Calculated properties

compound	symmetry	system	functional	remark	result
InP	-	As interstitial, charge-neutral paramagnetic centers with 1 unpaired electron, N_def = 1×10^20 cm^-3	r2SCAN + T-matrix and Boltzmann transport	this method missed its lab check; leaves out scattering by the defect's spin or reorientation; its structure depends on the supercell's size	κL reduction at 300 K 75 %; additional thermal resistivity at 300 K 46 m K/kW
one Ti atom on free-standing pristine monolayer 1H-WSe2, at 2% biaxial tension	-	where it lands	r2SCAN+rVV10	this method missed its lab check	out-of-plane distance from the centre plane of the sheet 3.16 Å
6-layer stack of BN in Ab Ca Ab Ca Ab Bc stacking	-	site order: bottom to top, uppercase = anion	r2SCAN+rVV10	not checked against measurements	fraction of the VBM state localized on layer 6 from the bottom 0.00 %; M-valley conduction band edge Ec relative to the vacuum level on the upper side -1.036 eV; layer 1 character of the conduction-band minimum (bottom layer = 1) 0.00 %; layer 2 character of the conduction-band minimum (bottom layer = 1) 1 %; layer 3 character of the conduction-band minimum (bottom layer = 1) 10 %; layer 4 character of the conduction-band minimum (bottom layer = 1) 22 %
Cl substituting for Co at the coincidence interface of B20 CoSi(001) with Ru(0001)	-	areal solute density 1/0.96 nm⁻², commensurate 5:15 surface cells, θ = 11.6°, ε(Ru) = 2.5%, -1.4%	RPBE	the same calculation in r2SCAN missed its lab check; an idealized interface, with no sites tried inside the Ru; the interface was relaxed in a higher electronic state; the host has moments that may be an artifact; the conductor would break within itself first	Rice-Wang change in work of separation per solute atom, solute on the CoSi fracture surface (negative if embrittling) -4.61 eV
Al(CH3CH(CH2)CH3)I2 adsorbed on Al/Cu-terminated η2-CuAl(001) (axes b < c < a)	-	-	r2SCAN+rVV10//rev-vdW-DF2	the same calculation in rev-vdW-DF2 missed its lab check	adsorption energy (negative values indicate binding) -2.58 eV; reaction energy to form it from solid aluminum and gaseous CH4, HI and H2 -1.73 eV
AlI3 adsorbed on Al/Co-terminated CoAl(110) precovered with 3.3 PF3 per nm²	-	0.91 nm² cell	optB88-vdW//rev-vdW-DF2	the same calculation in rev-vdW-DF2 missed its lab check on clean surfaces; an adsorbed state may be short-lived; an adsorbate has partly split; it may split as it lands; a ligand has nearly left the adsorbed molecule	change in adsorption energy relative to the clean surface (positive = weaker binding) 1.18 eV
interstitial H near the HfO2/GaAs(001) interface, the GaAs being Ga-terminated	-	2.5 Å into the GaAs from interface 2, the lower cation-terminated (001) face of GaAs against HfO2, bonded to 1 As at charge +1, bonded to 1 Ga at charge -1	HSE06 hybrid DFT	one site in one model	net spin moment of the cell at charge 0 1 μB; distance from the H atom to its nearest bonded neighbor, Ga, in the 0 charge state 1.665 Å; intrinsic atomic orbital charge, H atom, q = 0 -0.09 e; largest Hirshfeld-projected spin on any one atom, an As atom, charge state 0 0.43 μB
(101) surface of α-cristobalite SiO2 with a single-silanol density of 4.9 nm⁻²	-	O atom (in C12H14O3Y; bonded to 2 O) of the adsorbed product of the step O-Y(MeCp)2* + O3 → O-Y(MeCp)(MeCpO3)* (earlier: Y(MeCp)3 binds at O-H and loses MeCp as MeCpH), surface coverage 0.61 nm⁻²	PBEsol ΔSCF on r2SCAN+rVV10 geometries	not checked against measurements; the product may have lower forms; less sure, as electrons probably drifted into a level that the hole pulls down	O 1s CLS vs. O bonded to 2 O in gas-phase O3 -7.39 eV
Ag	Fm-3m, #225	kink in the [011]-oriented step on the (100) surface, modeled as a stepped and kinked (29 -5 3) surface, not reconstructed, inter-kink distance = 11.5 Å, terrace width = 10.4 Å	LDA on rescaled PBEsol geometries	the same calculation in r2SCAN+rVV10 missed its lab check; not converged with the slab's thickness or the k-mesh	estimated mean kink–kink distance for noninteracting thermal kinks at T = 25 °C 11 nm
a shorted capacitor of polar (Pca21) HfO2 (001) between Ti-ended TiN(111) electrodes	-	8 cation planes thick, rock-salt TiN strained to fit the film, abrupt single-domain model, polarization counted from cubic fluorite, with 1/2 O removed and 1/2 N added for each outermost cation at its top interface, polarized away from the top interface	LDA on r2SCAN+rVV10 geometries	not checked against measurements; includes any change in the interface's reconstruction	energy change from the stoichiometric interface (relative to O2 and N2 at 0 K, uncorrected) 1.93 eV per O replaced
bare Mo(110)	-	band of the bend of CH bonded to two C and Ru (mixed with the C-C stretch of CH bonded to two C and Ru; the 4th highest in wavenumber of 6 such; 2 modes per cell) at the reacting site after the step RuCp2 → Ru(C5H5)* + C5H5*, 1.1 nm² cell	GGA-PBEsol	not checked against measurements; the product may have lower forms	IR band intensity per simulation cell (electric field along the surface normal) 0.0 km/mol
reaction of SnCl3I with HI to form SnCl2I2 and HCl in the gas phase	-	-	ωB97M-V//ωB97X-D3(BJ)	-	reaction enthalpy ΔHr (298 K) -20.3 kJ mol⁻¹; reaction Gibbs free energy (T = 100 °C, p = 1 bar) -19.7 kJ mol⁻¹; reaction Gibbs free energy (T = 200 °C, p = 1 bar) -19.3 kJ mol⁻¹; reaction Gibbs free energy (T = 300 °C, p = 1 bar) -18.8 kJ mol⁻¹; reaction Gibbs free energy (T = 400 °C, p = 1 bar) -18.3 kJ mol⁻¹
cubic Y2O3	-	O–Si complex (O_i–Si_Y), charge +1, C1 symmetry, local vibrational mode: the 2nd highest of 5, mainly a stretch of O-Si	r2SCAN meta-GGA	its lab check passed, but had no case like this	harmonic frequency 884 cm^-1; harmonic vibrational frequency with silicon-30 substituted for the defect's silicon-28 atom 872 cm^-1; harmonic LVM frequency with one ¹⁶O located 1.65 Å from the defect Si replaced by ¹⁸O 869 cm^-1
amorphous HfO2 on amorphous InGaZnO4	-	Hf atom (bonded to 8 O at 2.09 to 2.75 Å; 1.8 Å from the defect's centre; 1.2 Å into the amorphous HfO2 from the interface) at an O vacancy (charge +2; 1.9 Å into the amorphous HfO2 from the interface) in a stack	HSE06 ΔSCF	atoms' shifts narrowly missed their lab check; one small model of the interface; includes a wider rearrangement of the stack; atoms move off their sites; the defect has rebonded away from its first site; the frozen core made Hf's shifts 21% too large in test molecules	EB(Hf 4f, with defect) − EB(Hf 4f, same atom without defect) 0.70 eV
CHNH* → CH* + NH* step on the ScSi(010) slab with Sc and Si in its terminating layer (bulk axis order c < a < b)	-	-	r2SCAN+rVV10//rev-vdW-DF2	not checked against measurements	reaction energy for separately adsorbed reactants and products -0.20 eV
one oxygen atom introduced into the amorphous VN structure	-	begun with parallel moments, in one cell, at the highest saddle of the easiest endless path, with nearby atoms V 1.93, V 1.98, V 2.00 Å away, without zero-point energy	r2SCAN on rescaled PBEsol geometries	not checked against measurements; this functional tends to overestimate metals' moments; the magnetic state may change with the impurity at a site; the glass itself settled at a site, which makes this unsure; a most stable site has a host atom moved to another place, and a lower one may have been missed; for H in metallic glasses such barriers are mostly above the measured ones; a learned potential made the glass	diffusivity activation energy (Ea) 2.48 eV